Calculated properties

| Formula | Symmetry | System | Functional | Remark | Result | measured |
|---|---|---|---|---|---|---|
| GaIn3Co2Fe | C2/m, #12 | - | SevenNet-l3i5 (machine-learned potential) | - | formation energy 0.05 eV per atom | - |
| Ti2AlN | P63/mmc | - | PBEsol | - | resistivity from phonons at 300 K (in the basal plane) 16.43 μΩ cm; resistivity from phonons at 300 K (along c) 22.33 μΩ cm; electron-phonon coupling constant λ 0.266; electrons' mean free path at 300 K 8.580 nm | resistivity = 35.002 μΩ cm (MAX phase, polycrystal, conductivity of a pellet), resistivity = 25 μΩ cm (ceramic) |
| Ba4N2HI | R-3m | - | PET-MAD-S 1.6 (machine-learned potential) | - | bulk modulus 37 GPa | - |
| NbMoSSe3 | P3m1 | - | HSE06+D3(BJ) | - | formation energy -0.93 eV per atom | - |
| ordered CdSe0.2Te0.8 | R3m, #160 | biaxially strained by -3% in the (0001) plane | HSE06 | - | lattice constant a 4.446 Å; lattice constant c 57.46 Å; density 5.831 g/cm³; mean distance to the nearest neighbour 2.754 Å; shortest distance from Te to its first shell of neighbours 2.790 Å; longest distance from Te to its first shell of neighbours 2.835 Å | - |
| ordered Ca2CuSb0.5As0.5Bi | Cm, #8 | - | PBEsol | - | formation energy -0.66 eV per atom | - |
| Zn2WSc3 | P4/mmm, #123 | - | HSE12s | doubtful: it relaxed to a cell whose proportions differ from the given one's by over 8% | volume 18.9 Å³ per atom | - |
| Ti3Al2 | R-3m | - | SCAN+rVV10 | - | formation energy -0.36 eV per atom | - |